Simulation summary

Within DFT-r2SCAN, β-PbF$_2$ is found to have a mass density of 7.84 g/cm3, a formation energy with respect to competing phases of -196 meV atom⁻¹ and an energy of cohesion of 4.08 eV atom⁻¹. In experiments on it, the density is 7.79 g/cm³ (fluorite, 300 K, X-ray density). In experiments on PbF2 (phase not stated), the cohesive energy is 244.2 kcal/mol.

Within DFT-r2SCAN, Pd$_2$Sr$_2$O$_5$ (P2$_1$/c) is found to have a mass density of 6.34 g/cm3 and an energy of cohesion of 4.61 eV atom⁻¹.

Within DFT-r2SCAN, RuZnAg$_2$O$_4$ (Pmma) is found to have a mass density of 7.26 g/cm3, a formation energy with respect to competing phases of 9 meV atom⁻¹ and an energy of cohesion of 4.02 eV atom⁻¹.

Within r2SCAN+rVV10, IrTaO5 (P21/c) is found to have a mass density of 9.55 g/cm3, a formation energy with respect to competing phases of 64 meV atom⁻¹, an energy of cohesion of 6.24 eV atom⁻¹ and an electronic density of states at the Fermi level N(E$_F$) of 0.22 per eV per atom.

Nb$_2$ZrN$_4$ (C2/c) (without spin polarization) was studied in DFT-r2SCAN, where its mass density equals 6.38 g/cm3, its energy of cohesion equals 6.78 eV atom⁻¹ and its electronic density of states at the Fermi level N(E$_F$) equals 0.154 per eV per atom.

Within DFT-r2SCAN, CoFe$_7$Zr$_4$ (P$\bar{3}$m1) is found to have a mass density of 7.56 g/cm3, a formation energy with respect to competing phases of 8 meV atom⁻¹, an energy of cohesion of 5.22 eV atom⁻¹ and an electronic density of states at the Fermi level N(E$_F$) of 0.62 per eV per atom.

Within DFT-r2SCAN, Ag$_4$Ti (I4/m) is found to have a mass density of 9.36 g/cm3, a formation energy with respect to competing phases of 72 meV atom⁻¹, an energy of cohesion of 3.18 eV atom⁻¹ and an electronic density of states at the Fermi level N(E$_F$) of 0.30 per eV per atom.

Within DFT-r2SCAN, NbInO$_3$ (P$\bar{1}$) is found to have a mass density of 4.98 g/cm3, a formation energy with respect to competing phases of 99 meV atom⁻¹ and an energy of cohesion of 5.73 eV atom⁻¹.